First-principles data

| formula | symmetry | case | theory | remark | calculated VBM–CBM gap [eV] | lab value |
|---|---|---|---|---|---|---|
| monoclinic ordered SbSI<sub>0.75</sub>Cl<sub>0.25</sub> | Cm | - | HSE06+D3(BJ) | - | 1.61 | - |
| L12 MnNi3 | Pm-3m | -1.6% biaxial strain in the (001) plane | HSE12s | - | 0.00 | unstrained MnNi3 (ordered fcc, Pm-3m): band gap 0 eV (metallic, no gap) |
| MgCd2WO6 | R3 | - | GW (G₀W₀@HSE06) | doubtful: differences from other cells or methods may come from unequal k-meshes, smearings or other settings | 4.25 | - |
| orthorhombic B<sub>3</sub>N<sub>2</sub>P | C222 | at 3 GPa | mTASK | - | 1.92 | - |